SnSi2O6 (space group C2) / PBE / mean distance from the Sn site to its 4 nearest neighbours 1.952 Å